Simulation summary

InGaAlP3 (010) in Cm, #8, 3.9 Å slab
functional: PBEsol
nearest-neighbor distance averaged over all atoms: 2.327 Å
extent of the slab's atomic coordinates along the surface normal: 2.445 Å
minimum atomic pair distance r_min: 2.282 Å

Li2AlGaTe4 in I-4, #82
functional: PET-OMat-S (machine-learned potential)
formation energy: -0.68 eV/atom

GaAlAsP in Cm, (010) surface, 11.8 Å film
functional: HSE06@PBE
calculated electronic band gap: 1.76 eV

altaite (lead telluride), (001) face, 12.9 Å slab
functional: PW91
remark: doubtful: the k-points may have missed a band edge, or a crossing of bands
ionization energy: 4.50 eV
experimental value: PbTe (Fm-3m): ionisation energy 5 eV (photoemission threshold)

GaAlPSb in R3m, S substituting for P, 1 in 7
functional: PBEsol
substitution energy E_sub: 0.37 eV

TiTaSi4 in F222, #22
functional: r²SCAN
formation energy: -0.50 eV/atom

silver tantalate (AgTaO3) in R-3c, #167
functional: MS2
calculated electronic band gap: 1.92 eV

B19 WIr (100) in Pmma, #51, 8.9 Å slab
functional: r²SCAN
electron work function: 5.04 eV

lanthanum trihydride (LaH3) in Fm-3m, #225, (110) face, 7.9 Å slab
functional: PBE
ionization energy: 2.96 eV

ordered Zr0.25Ti0.75Re2 in P3m1, #156
functional: PBEsol
electronic DOS in a window of about ±0.4 eV centered on the Fermi energy: 1.064 states/eV per atom
shear modulus (VRH average): 72.39 GPa
Young's modulus (Voigt–Reuss–Hill average): 199.6 GPa
Γ-point frequency of the computational cell's topmost phonon branch: 272.6 cm-1
mixing enthalpy with respect to P63/mmc ZrRe2 and P63/mmc TiRe2: 3.332 meV/atom
VRH Poisson's ratio: 0.379

SbBN2 in P-3m1
functional: rev-vdW-DF2
lattice parameter along the a axis: 2.861 Å
unit cell dimension c: 15.87 Å

BiSbSe3 in C2/m, #12, freestanding sheet, 2L
functional: PBE+D3(BJ)
nearest-neighbor distance averaged over all atoms: 2.699 Å
thickness t measured between outermost atomic centres: 16.10 Å
average layer spacing d_avg: 9.202 Å

Pt in Fm-3m, neutral H interstitial, 27-atom cell, from the pure elements
functional: LAK
remark: doubtful: it includes the strain energy of another functional's geometry
formation enthalpy: 0.92 eV

MnBi2Te4, freestanding sheet
functional: HSE06
conduction band minimum below the vacuum level: 3.92 eV

TiCoSi in Pnma, #62
functional: MACE-MPA-0 (machine-learned potential)
formation energy: -0.85 eV/atom

MnInAl in Fmmm, #69
functional: PW91
electronic DOS in a window of about ±0.4 eV centered on the Fermi energy: 0.624 states/eV per atom
spin polarization ratio near the Fermi energy: -20.06 %
maximum spin magnetic moment on a single atom: 1.700 μ_B

YScAl4N6 in Pm, #6
functional: PBE
reciprocal of the direction-averaged inverse hole effective mass: 0.626 m_0
mixing enthalpy with respect to P2/m YSc5N6 and P2/m YAl5N6: 70.17 meV/atom

SrTiO3 in R3m
functional: PBE
average electronic part of the relative permittivity: 5.897
n_∞ (orientational average): 2.428
double refraction (n_e − n_o): -0.060
experimental value: SrTiO3 (Pm-3m): electronic permittivity 6.1 (from refractive index squared); SrTiO3 (cubic perovskite, Pm-3m): refractive index 2.38 (single crystal, n0); SrTiO3 (phase not stated): size of the birefringence 0.0024 (single crystal, fully 18O-substituted, approximate low-temperature maximum, under 1.40 kV/cm along [110], rotating analyzer)

ordered Hg0.8Zn0.2S (11-20) in R3m, #160, 6.2 Å slab
functional: r2SCAN+D3(BJ)
remark: doubtful: it includes the strain energy of another functional's geometry
surface energy per unit area: 0.41 J/m²

ordered KCl0.5Br0.5 in R-3m, #166
functional: rSCAN
remark: doubtful: it includes the strain energy of another functional's geometry
formation energy: -2.11 eV/atom

Ta2W2Se7Te in P1, I substituting for Se (site 6 of 7), 1 in 14
functional: r2SCAN+D3(BJ)
remark: doubtful
unit cell dimension c: 13.71 Å

ordered CdSe0.2Te0.8 in Cm, #8, Al atom occupying a Cd lattice site (site 3 of 5), 1 of 15 replaced
functional: PBEsol
remark: doubtful
total magnetic moment per cell: 0.174 μ_B
maximum spin magnetic moment on a single atom: 0.010 μ_B

PdAu in R-3m, (11-20) surface, 4.3 Å film
functional: EAM (force field)
surface energy per unit area: 1.47 J/m²

Sr2Al3InS8 in Pm, #6
functional: PBE+D3(BJ)
remark: doubtful: it includes the strain energy of another functional's geometry
formation energy: -1.46 eV/atom